When the gas-phase abstraction Ru(cymene)(tmm) + H → Ru(cyclo[C(CH(CH3)2)CHCHC(CH2)CHCH])(tmm) + H2 (cymene: p-cymene, tmm: trimethylenemethane) is calculated with PW6B95-D3(BJ)//ωB97X-D3(BJ) (remark: the same calculation in ωB97M-V missed its lab check on activation energies), the ΔH‡ (298 K, doublet path, vs. separated reactants) is 14.1 kJ mol⁻¹.
When the rutile polymorph of TiO₂ ((101) film at -3% biaxial strain, space group P21/c, the ideal rutile cell's axes) is calculated with r2SCAN+rVV10 (remark: this method missed its lab check; r2SCAN+rVV10 missed a lab check of how strain shifts anatase's soft mode; undoped rutile TiO2 comes out much too soft), the frequency of the soft mode polarized along a is 118 1/cm, the soft-mode frequency along the b axis is 92 1/cm, the frequency of the soft mode polarized along c is 118 1/cm, the relative contribution of the soft mode to the lattice dielectric constant along a is 0.80, the fraction of the b-axis ionic permittivity due to the soft mode is 0.21 and the fractional soft-mode contribution to ε_ion along c is 0.57.
When C at an interstitial site (Cᵢ) in B-Ta₂O₅ [C2/c, no. 15] is calculated with DD-RSH-CAM (remark: a lower state may be missing; a charge may not be stable; this method missed its lab check), the ε(-/0) − E_v is 4.59 eV, the E_c − ε(-/0) is 1.07 eV, the ε(2-/-) − E_v is 4.82 eV and the E_c − ε(2-/-) is 0.84 eV.
We ran transition-state theory with Eckart tunneling on CCSD(T)//ωB97X-D3(BJ) on the exchange reaction SnCl₄(g) + BH₃(g) → SnHCl₃(g) + BH₂Cl(g) (remark: not checked against measurements; overstated, as the saddle lies below the reactants; its basis overbinds saddles with such heavy atoms, so the barrier is probably too low) and found that its log10 of the bimolecular rate constant in cm³/(molecule·s) at 100 °C (high-pressure limit) is -14.3, its log10 of the bimolecular rate constant in cm³/(molecule·s) at 200 °C (high-pressure limit) is -14.0, its log10 of the bimolecular rate constant in cm³/(molecule·s) at 300 °C (high-pressure limit) is -13.7 and its log10 of the bimolecular rate constant in cm³/(molecule·s) at 400 °C (high-pressure limit) is -13.5.
We ran transition-state theory on rev-vdW-DF2//r2SCAN+rVV10 on the reaction Si-H* + BuSH → Si-SBu* + H2 (BuSH = butanethiol) on Si(110) surface with each topmost Si atom capped by one hydrogen atom (10 Pa gas pressure, 1.25 nm² cell) (remark: this method missed its lab check on sticking probabilities; with estimated vibrations) and found that its Arrhenius activation energy E_a with the adsorbed state as initial state, T = 250 °C is 1.61 eV, its log10[k(250 °C)/s⁻¹] for the adsorbed precursor state reacting is -3.7, its base-10 logarithm of the reverse rate coefficient in s⁻¹ at 250 °C is -6.4 and its log10 of the reactive sticking probability at 250 °C is -17.4.
We ran r²SCAN on CoSi₂ [Fm-3m, no. 225] (CaF2 structure, [111] tensile test at a constant negative hydrostatic pressure of magnitude 2 GPa, other stresses relaxed, stress and strain zeroed at that pressure) (remark: the structure may change to another form before the highest stress; past the first instability in r2SCAN) and found that its minimum acoustic wave modulus ρv_min² (25% strain in tension) is 34.3 GPa and its minimum acoustic wave modulus ρv_min² (30% strain in tension) is 27.5 GPa.
When the reaction Zn* + 2 F* + H2O(g) → Zn vacancy + ZnF(OH)(g) + HF(g) at a top Zn atom (originally bonded to 4 F and 1 O) on fluorinated wz-ZnO(10-10), 11.9 F nm⁻² (cell area 1.34 nm²) is calculated with ωB97M-V//r2SCAN+rVV10 (remark: r2SCAN+rVV10 missed its lab check on which materials etch; the surface is metastable, as it has a lower form), the energy of the overall reaction per atom removed is 2.97 eV.
We ran PBEsol on Er-substituted polar orthorhombic Hf₀.₅Zr₀.₅O₂ with Er on 18.8% of cation sites and 4.69% of the O sites vacant to compensate it (fully relaxed (zero stress), one Hf₁₃Zr₁₃Er₆O₆₁ SQS realization, single ferroelectric domain, Voigt axes 1 ∥ long lattice vector and 3 ∥ P counted from fluorite) (remark: not checked against measurements; a more distorted form of the stress-free polar phase is lower) and found that its piezoelectric strain constant d31 is 1.9 pm/V, its piezoelectric strain constant d32 is -2.1 pm/V, its piezoelectric strain constant d15 is 1.8 pm/V and its piezoelectric strain constant d24 is 11.5 pm/V.
When the gas-phase electron-impact dissociative ionization CoFCl₂ + e⁻ → F⁺ + CoCl₂ + 2e⁻ is calculated with r2SCAN-D4//ωB97X-D3(BJ) (remark: not checked against measurements), the minimum energy thermochemically required for the reaction at 0 K is 21.00 eV.
When the gas-phase dissociative ionization e⁻ + Ru(PhEt)(cod) → Ru(cod) + PhEt⁺ + 2 e⁻ (PhEt: ethylbenzene, cod: 1,5-cyclooctadiene) is calculated with PBE0-D3(BJ)//ωB97X-D3(BJ) (remark: not checked against measurements), the minimum energy thermochemically required for the reaction at 0 K is 11.01 eV.
We ran optB88-vdW//rev-vdW-DF2 on SiHN(CH₃)₂ on Si-terminated tetragonal WSi₂(112) (remark: the same calculation in rev-vdW-DF2 missed its lab check; the surface itself rearranges) and found that its energy of formation from CH₄(g), NH₃(g), SiH₄(g) and H₂(g) is 0.40 eV.
When the reaction [C4H9S]* + HfCl4 → Cl* + [C4H9S]HfCl3 at a full inhibitor layer of butanethiol (bound by BuSH → C4H9S* + ½ H2; 6.1 per nm²) on pristine Cu(111) (supercell area of 1.48 nm²) is calculated with r2SCAN+rVV10 (remark: not checked against measurements; from a constrained structure, not a true saddle), the E_TS − E(separated reactants) is 3.28 eV and the activation barrier from the adsorbed state is 3.58 eV.